Simulation summary

| Compound | Space group | Functional | Formation energy per atom [eV atom⁻¹] |
|---|---|---|---|
| MnAs2O4 | P21 | r2SCAN+U | -1.59 |
| KLi2WO3F3 | P2_1/m, No. 11 | r2SCAN+rVV10 | -2.80 |
| BiRhTe | Pca2_1, No. 29 | PBE | -0.35 |
| CrCoRu2P2 | Pmn2_1, No. 31 | LDA | -0.54 |
| Cs2Zn3N2S | P-1, No. 2 | r2SCAN | -0.42 |
| Mn3Co8Si5 | Pm-3m, No. 221 | r2SCAN | -0.48 |
| ZrIrP | Imm2, No. 44 | r2SCAN | -1.25 |
| fcc iodine | - | PBE | 0.48 |
| Rb3K5Be8O12 | P1, No. 1 | r2SCAN+rVV10 | -2.33 |
| KVOF3 | Cm, No. 8 | r2SCAN+rVV10 | -3.08 |
| MnVO3 | I4_1/amd, No. 141 | r2SCAN+U | -2.33 |
| V3Cr2B12 | R-3m, No. 166 | r2SCAN | -0.51 |
| actinium tribromide (AcBr3) | P6_3/m, No. 176 | r2SCAN+rVV10 | -2.39 |
| LaAl2Ge2 | I4/mmm, No. 139 | r2SCAN | -0.45 |
| CdAlGeN3 | Cc, No. 9 | r2SCAN | -0.62 |
| ZnSc2S4 thiospinel | - | HSEsol | -1.84 |